DFT results

- LaRu2Sb2 (space group I4/mmm), (101) surface, 4.1 Å film: r²SCAN electronic density of states near the Fermi level (within about 0.2 eV) 1.041 states/eV per atom
- tetragonal Ag1 Pd1 Zr4(110) surface (space group P4/mmm, tetragonal), 9.3 Å film: r2SCAN+SOC electronic density of states near the Fermi level (within about 0.2 eV) 1.014 states/eV per atom
- tetragonal Ni1 P1 Pd1(100) surface (space group P4/nmm, tetragonal), 14.3 Å film: HSE electronic density of states near the Fermi level (within about 0.2 eV) 0.310 states/eV per atom
- MgZn2-type ScTc2(10-10) surface, 13.5 Å film: GGA-PBEsol electronic density of states near the Fermi level (within about 0.2 eV) 0.995 states/eV per atom
- trigonal Co2 Ni1 Rh1(11-20) surface (space group P3m1, trigonal), 3.8 Å film: r²SCAN electronic density of states near the Fermi level (within about 0.2 eV) 1.025 states/eV per atom, DOS spin polarization near EF -54.64 %, largest single-site spin moment (m_max) 2.109 μB
- hexagonal Al1 Au1 C2 Nb4(11-20) surface (space group P-6m2, hexagonal), 7.8 Å film: r²SCAN electronic density of states near the Fermi level (within about 0.2 eV) 0.545 states/eV per atom
- orthorhombic O1 Si1 Ti3(110) surface (space group Cmcm, orthorhombic), 6.0 Å film: LDA electronic density of states near the Fermi level (within about 0.2 eV) 0.941 states/eV per atom
- monoclinic Ag1 Al1 Cu1(010) surface (space group P21/m, monoclinic), 8.8 Å film: GGA-PBEsol (remark: doubtful) electronic density of states near the Fermi level (within about 0.2 eV) 0.334 states/eV per atom
- MoRuNi (space group P21/m), (010) surface, 8.4 Å film: r2SCAN+rVV10 electronic density of states near the Fermi level (within about 0.2 eV) 1.060 states/eV per atom
- Cu1 Sn2 Sr1, (001)-cut slab, about 9 Å thick, with Pb for the outermost Sn: r²SCAN electronic density of states near the Fermi level (within about 0.2 eV) 0.419 states/eV per atom
- Ti3InN (space group C2/m), (010) surface, 4.1 Å film: vdW-DF-cx electronic density of states near the Fermi level (within about 0.2 eV) 1.086 states/eV per atom
- trigonal Ca1 Ga2 Pt2 Sc1 (space group P-3m1, trigonal): HSE electronic density of states near the Fermi level (within about 0.2 eV) 0.449 states/eV per atom
- Sc2NiAl (space group P4/mmm), (110) surface, 6.8 Å film: HSEsol electronic density of states near the Fermi level (within about 0.2 eV) 0.564 states/eV per atom
- tetragonal Cr1 Mo1 W1 (space group P4/nmm, tetragonal): HSE electronic density of states near the Fermi level (within about 0.2 eV) 0.384 states/eV per atom
- hexagonal Ge1 Ni1 Zr1(11-20) surface (space group P63mc, hexagonal), 8.1 Å film: r2SCAN+rVV10 electronic density of states near the Fermi level (within about 0.2 eV) 0.522 states/eV per atom
- Bi3 Mn2, (0001)-cut slab, about 9 Å thick, with Re for the outermost Mn: GGA-PBEsol electronic density of states near the Fermi level (within about 0.2 eV) 0.793 states/eV per atom, DOS spin polarization near EF -17.56 %, largest single-site spin moment (m_max) 3.156 μB